Simulation summary

WC run on AgZn4 (space group Immm), (001) surface, 13.6 Å film finished: D(E) averaged from about 0.2 eV below to about 0.2 eV above EF = 0.309 states/eV per atom
DFT (r2SCAN) run on Pt3In (space group C2/m, #12), Sn at the In position (SnIn), 1 in 8 finished: lattice parameter along the a axis = 5.781 Å, lattice parameter b = 5.783 Å, c = 8.304 Å, ⟨dNN⟩ (dopant site, 12-fold coordination) = 2.842 Å, relative change in volume per atom = 0.081 %
r2SCAN+SOC run on PtSi4P4 (space group P1), B substituting for Si (site 4 of 4), 1 in 16 (remark: doubtful: it includes the strain energy of another functional's geometry) finished: substitution energy = 0.57 eV
DFT (PBEsol) run on ScTi5N6 (space group C2/m, #12) finished: D(E) averaged from about 0.4 eV below to about 0.4 eV above EF = 0.381 states/eV per atom
DFT (r2SCAN) run on (010)-oriented Fe4Co4PtNi surface (space group Amm2, #38), 7.2 Å film finished: D(E) averaged from about 0.2 eV below to about 0.2 eV above EF = 0.749 states/eV per atom, spin polarisation of the electronic states near the Fermi level = -62.73 %, largest atomic spin magnetic moment = 3.151 μB
hybrid DFT (HSE06) run on (010)-oriented CaLa2Zn surface (space group Immm, #71), 10.8 Å film finished: work function φ = 2.74 eV
DFT-LDA run on HgZnSTe (space group P2, #3), Bi at the Te position (BiTe) (next to 1 Hg and 3 Zn), 1 in 6 (remark: doubtful: it includes the strain energy of another functional's geometry) finished: substitution energy = 1.59 eV
DFT (r2SCAN) run on Ca2AuZn2As3 (space group P63/mmc), P substituting for As (3-fold site), 1 in 18 finished: substitution energy = -0.21 eV
HISS run on (010)-oriented NbVO5 surface (space group P21/m, #11), 7.4 Å film finished: theoretical direct band gap = 4.314 eV
DFT (r2SCAN) run on Nb3Ir (space group Pm-3n, #223), Lu at the Nb position (LuNb), 1 in 24 (remark: doubtful) finished: substitution energy = 0.71 eV
OFR2 run on TaNbMoP3 (space group Cm), neutral Mo vacancy, 36-atom cell, from the pure elements (remark: doubtful: it includes the strain energy of another functional's geometry) finished: E_form = 2.95 eV
hybrid DFT (HSE06) run on (100)-oriented Co3B surface (space group Pnma, #62), 12.7 Å film (remark: doubtful: the cells may be in different spin or electronic states, so their differences needn't come from the stated change) finished: D(E) averaged from about 0.2 eV below to about 0.2 eV above EF = 0.132 states/eV per atom, spin polarisation of the electronic states near the Fermi level = 37.37 %, largest atomic spin magnetic moment = 2.006 μB